DFT results

Formula	Space group	Method	Remark	Formation energy referenced to the P-31m phases of Na2SnF6 and Na2SnCl6 [meV/atom]
SnNa2Cl4F2	C2/m, no. 12	HSE	doubtful: the cell and its end members may not have kept one structure	13.15